Computed values

## intermetallic CrCo3Rh5 (Imm2)
DFT-r2SCAN results
remark: doubtful: the cells may be in different spin or electronic states, so their differences needn't come from the stated change
spin polarization ratio near the Fermi energy: -0.38 %
highest spin magnetic moment among all atomic sites: 2.276 μB
ΔH_mix relative to CrRh8 (I4/mmm) and CrCo8 (I4/mmm): 39.42 meV/atom

## HfTiMo2W2O18 (I4mm)
HISS results
spin polarization ratio near the Fermi energy: -97.33 %